Computed values

formula & symmetry & system & theory & result \\
\hline
Mn2Co7Ge3 & I4/mmm & - & DFT-r2SCAN & density 8.89 g/cm³; energy relative to the most stable decomposition products 2 meV/atom; E$_{coh}$ 4.46 eV per atom; density of states at the Fermi energy 0.34 per eV per atom \\
beryllium orthovanadate & C2 & - & DFT-r2SCAN & density 3.38 g/cm³; energy relative to the most stable decomposition products 94 meV/atom; E$_{coh}$ 5.96 eV per atom \\
BaOsIrP2 & I-4m2 & - & Meep, on r2SCAN & extinction ratio of the wire grid at 248 nm 32.8 dB; transmission of the wire grid at 248 nm 45 % \\
Ni$_{3}$BeZn$_{2}$ & P4/mmm & - & DFT-r2SCAN & density 8.25 g/cm³; energy relative to the most stable decomposition products 8 meV/atom; E$_{coh}$ 3.77 eV per atom; density of states at the Fermi energy 0.26 per eV per atom \\
NbSi$_{2}$N$_{4}$ & R3m & - & DFT-r2SCAN & ΔE$_{f}$ -1.16 eV per atom \\
LaMg$_{5}$Sb$_{9}$Se$_{9}$S$_{11}$ & Cm & - & DFT-r2SCAN & ΔE$_{f}$ -0.82 eV per atom \\
Ir$_{5}$Al$_{3}$ & P4/mmm & - & DFT-r2SCAN & V/N 13.7 Å³ per atom \\
Li$_{2}$Sr$_{2}$Ca$_{2}$Ge$_{2}$Te$_{4}$Se$_{3}$ & Cm & - & r2SCAN+rVV10 & net spin moment 0.00 Bohr magnetons per atom \\
Ta2Ir2InSb & I-42d & - & DFT-r2SCAN & bulk modulus K 195 GPa \\
chalcopyrite beryllium silicon nitride & - & - & DFT-r2SCAN & reflectivity at 58.4 nm (TDDFT) 44.3 %; reflectivity at 30.4 nm (TDDFT) 1.2 %; TDDFT absorption depth at 58.4 nm 5.6 nm; TDDFT absorption depth at 30.4 nm 27.8 nm \\
CsBaTaWO6 & F-43m & - & DFT-r2SCAN & bulk modulus K 192 GPa \\
Ba2MgWO6 & Fm-3m & temperature: 300, mass of: Mg, mass: 55.9 & Boltzmann equation in PET-MAD, on a structure that the potential relaxed and DFT didn't, with Mg's mass set to 55.9 & relative coherence contribution to the lattice thermal conductivity at room temperature (BTE, machine-learned potential, mass of one element modified) 3.59 %; 4ph share of the total scattering rate of heat-carrying phonons at room temperature (phonon BTE with an ML potential, mass substitution on one element) 7.5 %; phonon MFP at 50% κ$_{L}$ accumulation at room temperature from the MLIP-based BTE with the atomic mass of one element modified 24.2 nm; κ$_{lat}$(300 K) along the a axis from the BTE with MLIP force constants and mass substitution on one element 6.62 W m⁻¹ K⁻¹; MLIP-based phonon thermal conductivity in the b direction at room temperature from Boltzmann transport theory with one element's mass artificially altered 6.62 W m⁻¹ K⁻¹; lattice thermal conductivity along the c axis at room temperature (BTE, machine-learning potential) with the atomic mass of one element changed 6.62 W m⁻¹ K⁻¹ \\